Calculated properties

r2SCAN+rVV10 run on trigonal BPH2 (space group No. 156) finished: theoretical band gap = 3.67 eV
r2SCAN run on monoclinic zinc orthotitanate (Zn2TiO4) (space group No. 9) finished: energy above competing phases = 30 meV/atom
r2SCAN run on monoclinic AgCdVO4 (space group No. 9) finished: magnetic moment = 0.00 μB per atom
a calculation of effective masses (r2SCAN on HSE06's structure, without spin-orbit coupling) run on α-TeO2 (space group P41212) finished: mean hole mass in r2SCAN = 2.82 mₑ, density-of-states mass of the electrons = 2.64 mₑ, electron mass in the lightest direction = 0.99 mₑ, electron mass in the heaviest direction = 1.27 mₑ, electrons' distance to the next band at their edge = 1.14 eV, density-of-states mass of the holes = 7.10 mₑ
r2SCAN run on monoclinic RbNaTa2O6 (space group No. 12) finished: formation energy = -2.83 eV per atom
r2SCAN+rVV10 run on Cd3In2Te6 (space group Cm) finished: density = 5.78 g/cm³, cohesive energy = 2.68 eV/atom
r2SCAN run on rhombohedral K3BN2 (space group No. 167) finished: theoretical band gap = 2.28 eV
a calculation of effective masses (r2SCAN on HSE06's structure, without spin-orbit coupling) run on triclinic In2O2(CO3) (space group No. 1) finished: hole mass in the lightest direction = 2.19 mₑ, hole mass in the heaviest direction = 8.10 mₑ, holes' distance to the next band at their edge = 0.56 eV, least vertical distance from the electrons' band to the next, near its edge, in r2SCAN = 3.13 eV, holes' least distance to the next band, among the states near their edge = 0.09 eV, distance from the electrons' edge to the other spin's = 0.00 eV
PBEsol run on LuScNi2B8 (space group Amm2) finished: volume = 8.8 Å³ per atom
r2SCAN run on orthorhombic lithium metagermanate (Li2GeO3) (space group No. 36) finished: hydrostatic piezoelectric coefficient = 1.3 pC/N, least principal strain coefficient in a field along the polar axis = -5.7 pC/N, largest piezoelectric shear coefficient = 13.7 pC/N, largest coupling of a shear thickness vibration = 11.5 %
r2SCAN+rVV10 run on tetragonal RaB2S4 (space group No. 79) finished: density = 4.18 g/cm³, cohesive energy = 4.90 eV/atom
HSE06 run on tetragonal CdInGaTe4 (space group No. 82) finished: theoretical band gap = 1.86 eV